Computed values

Q: What does r2SCAN+rVV10 give for Pd3K2Se4 (Fddd, no. 70)?
A: The average K Bader charge is 0.82 e, the average Pd Bader charge is 0.07 e and the average Se Bader charge is -0.46 e.

Q: What does r2SCAN meta-GGA give for Pt4MnCa2Ge3 (P-4m2, no. 115)?
A: The average Ca Bader charge is 1.46 e, the average Mn Bader charge is 0.84 e, the average Pt Bader charge is -1.15 e and the average Ge Bader charge is 0.28 e.

Q: What does r2SCAN meta-GGA give for La2MgAl3 (P63/mmc)?
A: The average La Bader charge is 1.03 e, the average Mg Bader charge is 1.35 e and the average Al Bader charge is -1.14 e.

Task: estimate the r2SCAN+rVV10 result for C13H10N2O4 (P-1, no. 2).
Answer: average C Bader charge 0.03 e, average H Bader charge 0.09 e, average O Bader charge -0.50 e and average N Bader charge 0.35 e

Q: What does r2SCAN meta-GGA give for Ga4Ta2Hf (I4/mmm, no. 139)?
A: The average Hf Bader charge is 1.48 e, the average Ta Bader charge is 0.62 e and the average Ga Bader charge is -0.68 e.

Q: What does r2SCAN meta-GGA give for CaNb3S6 (P6322)?
A: The average Ca Bader charge is 1.54 e, the average Nb Bader charge is 1.61 e and the average S Bader charge is -1.06 e.

Task: estimate the r2SCAN meta-GGA result for Ni3Mg2La (P6/mmm, no. 191).
Answer: average La Bader charge 1.13 e, average Mg Bader charge 1.45 e and average Ni Bader charge -1.34 e

Q: What does r2SCAN+U give for CrZnY2O6 (P-1, no. 2)?
A: The average Y Bader charge is 2.24 e, the average Zn Bader charge is 1.38 e, the average Cr Bader charge is 2.07 e and the average O Bader charge is -1.32 e.

Q: What does r2SCAN+U+rVV10 give for VMgTlCl6 (C2/c, no. 15)?
A: The average Tl Bader charge is 0.81 e, the average Mg Bader charge is 1.74 e, the average V Bader charge is 1.79 e and the average Cl Bader charge is -0.72 e.

Q: What does r2SCAN+rVV10 give for TlFrI2 (R-3m, no. 166)?
A: The average Fr Bader charge is 0.81 e, the average Tl Bader charge is 0.61 e and the average I Bader charge is -0.71 e.

Q: What does r2SCAN meta-GGA give for Ir3La (R-3m, no. 166)?
A: The average La Bader charge is 1.57 e and the average Ir Bader charge is -0.52 e.

Q: What does r2SCAN meta-GGA give for Mg2Sr2Ba (P4/mbm, no. 127)?
A: The average Ba Bader charge is 0.57 e, the average Sr Bader charge is 1.12 e and the average Mg Bader charge is -1.41 e.

Task: estimate the r2SCAN meta-GGA result for Al9Ir2Y3 (Immm, no. 71).
Answer: average Y Bader charge 1.56 e, average Ir Bader charge -4.40 e and average Al Bader charge 0.46 e

Q: What does r2SCAN+U give for Ta2Mg2CuO8 (C2/c, no. 15)?
A: The average Cu Bader charge is 1.35 e, the average Mg Bader charge is 1.76 e, the average Ta Bader charge is 2.98 e and the average O Bader charge is -1.35 e.

Q: What does r2SCAN meta-GGA give for Pd4HfSc3 (R-3m, no. 166)?
A: The average Sc Bader charge is 1.60 e, the average Hf Bader charge is 1.67 e and the average Pd Bader charge is -1.62 e.

Task: estimate the r2SCAN meta-GGA result for Au2IrMg4 (R-3m, no. 166).
Answer: average Mg Bader charge 1.58 e, average Ir Bader charge -1.98 e and average Au Bader charge -2.17 e